First-principles data

Crystal & System & Theory & Remark & Isotropic ¹¹⁵In hyperfine coupling [MHz] & Principal ¹¹⁵In hyperfine value (smallest in size) [MHz] & Principal ¹¹⁵In hyperfine value (middle in size) [MHz] & Principal ¹¹⁵In hyperfine value (largest in size) [MHz] \\
\hline
amorphous InGaZnO_x (In/Ga/Zn molar ratio 1/1/4) & In atom (neighbours O at 2.13, 2.22, 2.22 and 2.25 Å; H at 1.95 Å; nearest metal Zn at 3.15 Å; 1.95 Å from the defect) at an O vacancy with one H 3.6 Å away (charge 0; as H on metal; the missing O was bonded to 2 In and 2 Zn; the metals nearest to the vacant site are In at 1.9 Å, In at 2.2 Å, Zn at 2.3 Å, Zn at 2.5 Å and In at 3.5 Å) & DFT (r2SCAN) & not checked against measurements; a learned potential made the glass; it may ionize in a larger cell; this method's Ga and In couplings were 30 to 70% too small in two measured radicals; the isotropic part lacks core polarization; this form is never the stable one in HSE06 & 982 & 932 & 934 & 1082 \\
amorphous In-Ga-Zn oxide (In:Ga:Zn = 2:1:1) & In atom (neighbours O at 2.12, 2.15, 2.19, 2.21 and 2.38 Å; nearest metal In at 3.13 Å; 2.16 Å from the defect) at an O vacancy holding one H (charge 0; as H on metal; the missing O was bonded to 2 In and 1 Ga; nearest metals In at 1.7 Å, Ga at 2.0 Å, In at 2.2 Å, Zn at 3.8 Å and In at 3.9 Å) & DFT (r2SCAN) & not checked against measurements; a learned potential made the glass; it may ionize in a larger cell; this method's Ga and In couplings were 30 to 70% too small in two measured radicals; the isotropic part lacks core polarization; this form is never the stable one in HSE06 & 1935 & 1883 & 1884 & 2038 \\
amorphous InGaZnO_x (In/Ga/Zn molar ratio 1/1/2) & In atom (neighbours O at 2.04, 2.09, 2.12, 2.16 and 2.17 Å; nearest metal Zn at 3.00 Å; 3.94 Å from the defect) at an O vacancy holding one H (charge 0; as H on metal; the missing O was bonded to 3 In and 1 Zn; nearest metals Zn at 1.9 Å, In at 2.0 Å, In at 2.3 Å, In at 2.6 Å and Zn at 3.7 Å) & DFT (r2SCAN) & not checked against measurements; a learned potential made the glass; it may ionize in a larger cell; this method's Ga and In couplings were 30 to 70% too small in two measured radicals; the isotropic part lacks core polarization; this form is never the stable one in HSE06 & 198 & 193 & 193 & 207 \\
amorphous InGaZnO_x (In/Ga/Zn molar ratio 2/3/1) & In atom (neighbours O at 2.09, 2.09, 2.10, 2.12 and 2.27 Å; nearest metal Zn at 3.25 Å; 4.39 Å from the defect) at an O vacancy holding one H (charge 0; as H on metal; the missing O was bonded to 1 In, 2 Ga and 1 Zn; nearest metals Ga at 1.9 Å, Zn at 2.1 Å, Ga at 2.5 Å, In at 2.7 Å and Ga at 3.3 Å) & LAK on r2SCAN geometries & not checked against measurements; a learned potential made the glass; it may ionize in a larger cell; the isotropic part lacks core polarization; this form is never the stable one in HSE06 & 303 & 299 & 299 & 311 \\
amorphous InGaZnO_x (In/Ga/Zn molar ratio 5/1/3) & In atom (neighbours O at 2.04, 2.09, 2.10, 2.15 and 2.15 Å; nearest metal In at 3.08 Å; 2.69 Å from the defect) at an O vacancy with one H 2.3 Å away (charge 0; as H on metal; the missing O was bonded to 3 In and 1 Zn; the metals nearest to the vacant site are In at 1.9 Å, In at 2.0 Å, In at 2.7 Å, Zn at 2.7 Å and In at 3.4 Å) & DFT (r2SCAN) & not checked against measurements; a learned potential made the glass; the structure isn't a minimum in HSE06; this method's Ga and In couplings were 30 to 70% too small in two measured radicals; the isotropic part lacks core polarization; this form is never the stable one in HSE06 & -29.5 & -26.5 & -30.6 & -31.4 \\
amorphous InGaZnO_x (In/Ga/Zn molar ratio 2/1/3) & In atom (neighbours O at 2.10, 2.12, 2.19, 2.22, 2.22 and 2.29 Å; nearest metal Zn at 2.97 Å; 5.39 Å from the defect) at an O vacancy holding one H (charge 0; as H on metal; the missing O was bonded to 1 In and 2 Zn; nearest metals Zn at 1.9 Å, In at 2.2 Å, Zn at 2.2 Å, In at 2.8 Å and Zn at 3.1 Å) & HSE06 on r2SCAN geometries & not checked against measurements; a learned potential made the glass; it may ionize in a larger cell; this method's Ga and In couplings were 30 to 70% too small in two measured radicals; the isotropic part lacks core polarization; this form is never the stable one in HSE06 & 74.5 & 71.7 & 72.0 & 79.8 \\
amorphous InGaZnO_x (In/Ga/Zn molar ratio 2/1/2) & In atom (neighbours O at 2.07, 2.11, 2.12, 2.16 and 2.18 Å; nearest metal Zn at 3.00 Å; 5.28 Å from the defect) at an O vacancy holding one H (charge 0; as H on metal; the missing O was bonded to 2 Ga and 1 Zn; nearest metals Ga at 1.7 Å, Zn at 1.9 Å, Ga at 2.3 Å, Zn at 3.0 Å and In at 3.4 Å) & DFT (r2SCAN) & not checked against measurements; a learned potential made the glass; it may ionize in a larger cell; this method's Ga and In couplings were 30 to 70% too small in two measured radicals; the isotropic part lacks core polarization; this form is never the stable one in HSE06 & 224 & 220 & 221 & 231 \\
amorphous InGaZnO4 of low density (4.75 g/cm³) & In atom (neighbours O at 2.11, 2.12, 2.15, 2.16 and 2.21 Å; nearest metal Ga at 3.00 Å; 5.48 Å from the defect) at an O vacancy holding one H (charge 0; as H on metal; the missing O was bonded to 2 In and 1 Zn; nearest metals In at 1.6 Å, Zn at 2.4 Å, In at 2.4 Å, Ga at 3.0 Å and In at 3.7 Å) & HSE06 on r2SCAN geometries & not checked against measurements; a learned potential made the glass; it may ionize in a larger cell; this method's Ga and In couplings were 30 to 70% too small in two measured radicals; the isotropic part lacks core polarization; this form is never the stable one in HSE06 & 134 & 131 & 131 & 141 \\
amorphous InGaZnO_x (In/Ga/Zn molar ratio 4/2/3) & In atom (neighbours O at 2.11, 2.13, 2.14 and 2.22 Å; nearest metal Ga at 3.14 Å; 1.69 Å from the defect) with the most spin in its sphere at an O vacancy with one H 3.5 Å away (charge 0; as H on metal; the missing O was bonded to 1 In, 1 Ga and 2 Zn; the metals nearest to the vacant site are In at 1.7 Å, In at 2.2 Å, In at 2.3 Å, Zn at 2.9 Å and Ga at 3.4 Å) & LAK on r2SCAN geometries & not checked against measurements; a learned potential made the glass; the isotropic part lacks core polarization; this form is never the stable one in HSE06 & 2249 & 2160 & 2163 & 2425 \\
amorphous InGaZnO_x (In/Ga/Zn molar ratio 1/4/1) & In atom (neighbours O at 2.12, 2.12, 2.50, 2.58 and 2.65 Å; H at 2.02 Å; nearest metal Ga at 3.03 Å; 1.86 Å from the defect) with the most spin in its sphere at an O vacancy holding one H (charge 0; as H on metal; the missing O was bonded to 1 In, 1 Ga and 1 Zn; nearest metals In at 1.9 Å, Ga at 1.9 Å, Zn at 2.3 Å, Ga at 3.5 Å and Ga at 3.7 Å) & DFT (r2SCAN) & not checked against measurements; a learned potential made the glass; it may ionize in a larger cell; this method's Ga and In couplings were 30 to 70% too small in two measured radicals; the isotropic part lacks core polarization; this form is never the stable one in HSE06 & 5587 & 5555 & 5557 & 5649 \\
amorphous In-Ga-Zn oxide (In:Ga:Zn = 1:3:6) & In atom (neighbours O at 2.05, 2.07, 2.16 and 2.18 Å; nearest metal Zn at 3.04 Å; 3.99 Å from the defect) at an O vacancy holding one H (charge 0; as H on metal; the missing O was bonded to 2 Ga and 2 Zn; nearest metals Ga at 1.8 Å, Ga at 2.1 Å, Zn at 2.5 Å, Zn at 2.9 Å and Zn at 2.9 Å) & DFT (r2SCAN) & not checked against measurements; a learned potential made the glass; this method's Ga and In couplings were 30 to 70% too small in two measured radicals; the isotropic part lacks core polarization; this form is never the stable one in HSE06 & 461 & 429 & 437 & 517 \\
amorphous In-Ga-Zn oxide (In:Ga:Zn = 10:1:1) & In atom (neighbours O at 2.03, 2.07, 2.10 and 2.15 Å; nearest metal In at 3.21 Å; 2.39 Å from the defect) at an O vacancy holding one H (charge 0; as H on metal; the missing O was bonded to 2 In and 1 Ga; nearest metals In at 2.1 Å, Ga at 2.2 Å, In at 2.4 Å, Zn at 3.8 Å and In at 3.9 Å) & HSE06 on r2SCAN geometries & not checked against measurements; a learned potential made the glass; it may ionize in a larger cell; this method's Ga and In couplings were 30 to 70% too small in two measured radicals; the isotropic part lacks core polarization; this form is never the stable one in HSE06 & 214 & 196 & 199 & 249 \\
amorphous InGaZnO_x (In/Ga/Zn molar ratio 5/1/6) & In atom (neighbours O at 2.09, 2.15, 2.21, 2.22, 2.24 and 2.63 Å; nearest metal Zn at 3.13 Å; 5.18 Å from the defect) at an O vacancy holding one H (charge 0; as H on metal; the missing O was bonded to 1 In, 1 Ga and 2 Zn; nearest metals Ga at 1.6 Å, In at 2.0 Å, Zn at 2.6 Å, Zn at 2.7 Å and Zn at 2.7 Å) & DFT (r2SCAN) & not checked against measurements; a learned potential made the glass; it may ionize in a larger cell; this method's Ga and In couplings were 30 to 70% too small in two measured radicals; the isotropic part lacks core polarization; this form is never the stable one in HSE06 & 153 & 150 & 151 & 159 \\
amorphous In-Zn mixed oxide with a molar In-to-Zn ratio of 1:5 & In atom (neighbours O at 2.06, 2.14, 2.14 and 2.27 Å; H at 1.81 Å; nearest metal Zn at 3.00 Å; 1.81 Å from the defect) at an O vacancy holding one H (charge 0; as H on metal; the missing O was bonded to 3 In; nearest metals In at 2.1 Å, In at 2.2 Å, In at 2.8 Å, In at 3.5 Å and Zn at 3.6 Å) & HSE06 on r2SCAN geometries & not checked against measurements; a learned potential made the glass; it may ionize in a larger cell; this method's Ga and In couplings were 30 to 70% too small in two measured radicals; the isotropic part lacks core polarization; this form is never the stable one in HSE06 & -31.4 & -19.4 & -36.6 & -38.2 \\